Simulation summary

- rhombohedral ZnInGaO4 (space group R3m, No. 160), Rh(Ga) defect: r2SCAN with HSE06 band edges maximum stable charge state, q_max 2 e, lowest value of q among the stable charge states -1 e
- zircon (ZrSiO4), Cl(O) defect: DD-RSH-CAM (remark: this method missed its lab check) maximum stable charge state, q_max 1 e, lowest value of q among the stable charge states -1 e
- monoclinic ZrO2, Cl(i) defect: DD-RSH-CAM (remark: a lower state may be missing; a further charge may be stable; this method missed its lab check) maximum stable charge state, q_max 3 e, lowest value of q among the stable charge states -1 e
- B-Nb2O5 (space group C2/c), interstitial Na: r2SCAN with HSE06 band edges (remark: a lower state may be missing; a further charge may be stable) maximum stable charge state, q_max 1 e, lowest value of q among the stable charge states 0.00 e
- 2H-MoS2 (space group P63/mmc, No. 194), K(Mo) defect: hybrid DFT (HSE06) maximum stable charge state, q_max 0.00 e
- alpha-Sb2Te3, Ge(Te) defect, substitutional on Wyckoff letter c (multiplicity 6), antimony coordination number 3, mean neighbour distance 3.00 Å: hybrid DFT (HSE06) (remark: a further charge may be stable; this method missed its lab check) maximum stable charge state, q_max 0.00 e, lowest value of q among the stable charge states -2 e
- zinc-blende GeSi (space group F-43m), Cd on Ge's site: r2SCAN with HSE06 band edges (remark: a charge may not be stable) maximum stable charge state, q_max 0.00 e, lowest value of q among the stable charge states -2 e
- beta-Ga2O3 (space group C2/m), interstitial Zn: DD-RSH-CAM (remark: a further charge may be stable; a lower state may be missing; this method missed its lab check) maximum stable charge state, q_max 2 e, lowest value of q among the stable charge states 0.00 e
- orthorhombic Ta3N5, Mg(i) defect: r2SCAN with HSE06 band edges (remark: a further charge may be stable; a lower state may be missing) maximum stable charge state, q_max 2 e, lowest value of q among the stable charge states 0.00 e
- 4H-SiC, Ba(C) defect, lattice site of multiplicity 2 and Wyckoff letter b, bonded to 4 Si, bond lengths averaging 1.88 Å: DD-RSH-CAM maximum stable charge state, q_max 5 e, lowest value of q among the stable charge states -2 e
- wurtzite InN, C(N) defect: hybrid DFT (HSE06) (remark: a further charge may be stable; this method missed its lab check) maximum stable charge state, q_max 0.00 e, lowest value of q among the stable charge states -1 e
- diamond-cubic Ge, P(i) defect: r2SCAN with HSE06 band edges (remark: a lower state may be missing; this method missed its lab check) maximum stable charge state, q_max 1 e, lowest value of q among the stable charge states -1 e
- CuAu-ordered GaAlAs2 (space group P-4m2), Ti on Al's site, an ordered alloy: r2SCAN with HSE06 band edges (remark: this method missed its lab check) maximum stable charge state, q_max 1 e, lowest value of q among the stable charge states -1 e
- tetragonal GeSi3 (space group P-4m2, No. 115), Pd(Ge) defect, alloy with ordered site occupancies: hybrid DFT (HSE06) (remark: this method missed its lab check) maximum stable charge state, q_max 1 e
- HfZrO4 (space group Cmmm), interstitial Ti: r2SCAN with HSE06 band edges (remark: a lower state may be missing) maximum stable charge state, q_max 4 e
- zincblende AlP (space group F-43m, No. 216), W(i) defect: hybrid DFT (HSE06) (remark: a lower state may be missing; a charge may not be stable; this method missed its lab check) maximum stable charge state, q_max 3 e
- InAl7N8 (space group Cm), Fe on Al's site, an ordered alloy, on the 2a site with 4 N neighbours at a mean 1.91 Å: hybrid DFT (HSE06) (remark: this method missed its lab check) maximum stable charge state, q_max 1 e, lowest value of q among the stable charge states -1 e
- ferroelectric LiNbO3 (space group R3c, No. 161), C(Nb) defect: DD-RSH-CAM (remark: this method missed its lab check) maximum stable charge state, q_max 3 e, lowest value of q among the stable charge states -1 e
- YAG (Y3Al5O12), As(Y) defect: r2SCAN with HSE06 band edges (remark: a further charge may be stable) maximum stable charge state, q_max 2 e, lowest value of q among the stable charge states 0.00 e
- alpha-GeTe (space group R3m), Hf on Ge's site: DD-RSH-CAM (remark: a further charge may be stable; this method missed its lab check) maximum stable charge state, q_max 2 e, lowest value of q among the stable charge states 0.00 e
- alpha-quartz SiO2 (space group P3221, No. 154), N(i) defect: r2SCAN with HSE06 band edges (remark: a lower state may be missing; a charge may not be stable; a further charge may be stable; the carriers may be the host's own) maximum stable charge state, q_max 3 e
- zincblende InSb, Ti(In) defect: r2SCAN+rVV10 with HSE06 band edges (remark: this method missed its lab check) maximum stable charge state, q_max 1 e, lowest value of q among the stable charge states 0.00 e
- hafnon (HfSiO4), Mo(i) defect: DD-RSH-CAM (remark: a lower state may be missing; this method missed its lab check) maximum stable charge state, q_max 6 e, lowest value of q among the stable charge states -4 e
- h-BN, Rh(B) defect: DD-RSH-CAM (remark: a charge may not be stable) maximum stable charge state, q_max 2 e
- C-type Y2O3, Cl(O) defect: DD-RSH-CAM (remark: a lower state may be missing; a further charge may be stable; this method missed its lab check) maximum stable charge state, q_max 1 e
- trigonal Te (space group P3121), Br on Te's site: hybrid DFT (HSE06) (remark: this method missed its lab check) maximum stable charge state, q_max 1 e, lowest value of q among the stable charge states -1 e
- HfO2 (space group P42/nmc), interstitial F: DD-RSH-CAM (remark: a lower state may be missing; a further charge may be stable; this method missed its lab check) maximum stable charge state, q_max 4 e, lowest value of q among the stable charge states -1 e
- α-GeSe (space group Pnma), O on Se's site: hybrid DFT (HSE06) (remark: a charge may not be stable) maximum stable charge state, q_max 0.00 e, lowest value of q among the stable charge states -2 e
- 2H-WSe2 (space group P63/mmc), Ce on W's site: hybrid DFT (HSE06) (remark: not checked against measurements) maximum stable charge state, q_max 0.00 e, lowest value of q among the stable charge states -2 e
- cubic ZnTe, Cl(Te) defect: DD-RSH-CAM (remark: this method missed its lab check) maximum stable charge state, q_max 1 e, lowest value of q among the stable charge states -1 e
- cubic BP, Mg(B) defect: hybrid DFT (HSE06) (remark: a charge may not be stable; not checked against measurements) maximum stable charge state, q_max 1 e
- MgO (space group Fm-3m), Nb on Mg's site: r2SCAN with HSE06 band edges (remark: a further charge may be stable) maximum stable charge state, q_max 3 e, lowest value of q among the stable charge states 0.00 e